Computed values

PAsO4 (Pnma), -0.8% biaxial strain in the (001) plane by PBE+D3(BJ) -> calculated band gap E_g 4.66 eV
In3SbP2 (I-4m2), -0.5% biaxial strain in the (110) plane by LDA+SOC -> lowest ω_opt(Γ) (< 0 if imaginary) 41.77 cm-1
ordered In0.75Ga0.25P0.25Sb0.5As0.25 (Pmm2), -1% uniaxial strain along [001] by PBE+D3 -> atomic volume 30.2 Å3/atom
ordered In0.4Ga0.6N (R3m) by PBEsol -> VRH shear modulus G 73.73 GPa, aggregate Young's modulus Y (VRH) 191.7 GPa, elastic stiffness constant C11 274.3 GPa, elastic stiffness constant C12 102.4 GPa, elastic stiffness constant C13 88.10 GPa
Ti3CaBa2O9 (Cmm2) by rigid-ion Morse (force field) (remark: doubtful) -> atomic volume 12.4 Å3/atom
Na3InSe2 (Pmmm) by PET-OMAD-S (machine-learned potential) -> atomic volume 31.4 Å3/atom
B3 AlAs, +1% biaxial strain in the (001) plane, other dimensions held by HSE06@PBE -> calculated band gap E_g 2.11 eV; vs measured: unstrained AlAs (F-43m): band gap 2.16 eV (298 K)
ordered Ge1.5Si1.5N4 (P-6), +1.5% biaxial strain in the (0001) plane by PET-OMat-S+D3(BJ) (machine-learned potential) -> atomic volume 11.7 Å3/atom